Computed values

GGA-PBEsol predicts that forsterite (Mg2SiO4) (Pnma) (-1.5% uniaxial strain along [100]) has a longest center-to-vertex distance in the Mg coordination polyhedron of 2.204 Å and a mean strain normal to the load axis of 0.327 %. GGA-PBEsol gives MgAgN (Pnma) (+0.8% uniaxial strain along [100]) a longest center-to-vertex distance in the Mg coordination polyhedron of 2.226 Å and a mean strain normal to the load axis of -0.325 %. GGA-PBE gives Mg3Hg3Se5S (Cm) (+1% biaxial strain in the (001) plane) a longest center-to-vertex distance in the Mg coordination polyhedron of 2.637 Å and a relative change in the (001) interplanar spacing of -0.810 %. GGA-PBE gives MgZn2O3 (Cm) (+2.4% uniaxial strain parallel to [100]) a longest center-to-vertex distance in the Mg coordination polyhedron of 2.006 Å and a mean strain normal to the load axis of -0.795 %. r²SCAN predicts that Mg4ZnCdO6 (Pm) ((001) biaxial strain, ε = +0.5%) has a longest center-to-vertex distance in the Mg coordination polyhedron of 2.180 Å and a relative change in the (001) interplanar spacing of -0.263 %. GGA-PBE predicts that orthorhombic MgSiN2 ((001) biaxial strain, ε = +0.8%) has a longest center-to-vertex distance in the Mg coordination polyhedron of 2.142 Å and a relative change in the (001) interplanar spacing of -0.450 %. GGA-PBEsol predicts that MgPb (Pmma) has a longest center-to-vertex distance in the Mg coordination polyhedron of 3.846 Å. GGA-PBEsol predicts that Li3Mg3Ag2 (Amm2) ((001) biaxial strain, ε = -1%) has a longest center-to-vertex distance in the Mg coordination polyhedron of 3.088 Å and a relative change in the (001) interplanar spacing of 0.988 %. LDA gives MgAg2 (Immm) (-0.75% uniaxial strain parallel to [001]) a longest center-to-vertex distance in the Mg coordination polyhedron of 3.024 Å and a mean strain normal to the load axis of 0.303 %. GGA-PBEsol gives Mg3Zn3W2N8 (Pm) ((001) biaxial strain, ε = -1.5%) a longest center-to-vertex distance in the Mg coordination polyhedron of 2.095 Å and a relative change in the (001) interplanar spacing of 1.383 %. r²SCAN gives Mg2Cu (Fddd) (-2% uniaxial strain parallel to [010]) a longest center-to-vertex distance in the Mg coordination polyhedron of 3.394 Å and a mean strain normal to the load axis of 0.538 %. r²SCAN predicts that MgZnSiO4 (Imma) (+1.2% uniaxial strain along [010]) has a longest center-to-vertex distance in the Mg coordination polyhedron of 2.076 Å and a mean strain normal to the load axis of -0.339 %.